Compound & Space group & Case & Method & Remark & Surface energy σ [J/m2] \\
\hline
SnNbO4 & C2/c & (010) surface & r²SCAN & - & 0.72 \\
(113)-oriented Au$_2$TlBi$_2$ surface & P4/nmm, #129 & - & r2SCAN+rVV10 & perhaps lowered by a distortion & 0.43 \\
(0001)-oriented Ge$_4$Sb$_2$Te$_7$ surface & R$\bar{3}$m, #166 & - & r2SCAN+D4 & - & 0.13 \\
(101)-oriented chalcopyrite BeSnP$_2$ surface & - & - & r²SCAN & - & 0.97 \\
CdZn4Te4Se & Imm2 & (152) surface & r2SCAN+rVV10 & - & 0.45 \\
MgSc2S4 & Fd-3m & (310) surface & r²SCAN & - & 0.78 \\
(201)-oriented γ-ZrH surface & - & - & r²SCAN & - & 1.78 \\
(102)-oriented NaLiBi surface & Pmmn, #59 & - & r2SCAN+rVV10 & - & 0.49 \\
(111)-oriented V$_2$As$_4$O$_{15}$ surface & P2$_1$, #4 & - & r²SCAN & - & 0.53 \\
(10$\bar{1}$1)-oriented Nb$_3$O surface & R$\bar{3}$c, #167 & - & r²SCAN & - & 2.14 \\
(001)-oriented Tb$_2$FeRuSi$_2$ surface & P$\bar{4}$m2, #115 & - & r2SCAN+rVV10 & - & 0.98 \\
YMg10Ag2 & Fmmm & (010) surface & r²SCAN & - & 0.96 \\